First-principles data

SiH3Cl adsorbed on a CoSi2(111) slab, Si-terminated and precovered with 4.0 Cp per nm², in-plane cell area 1.49 nm² | rev-vdW-DF2 (remark: the layer has a lower arrangement that the search missed) | d_max(Si-H) within the adsorbate: 1.49 Å | Si–Cl bond length in the adsorbate: 2.08 Å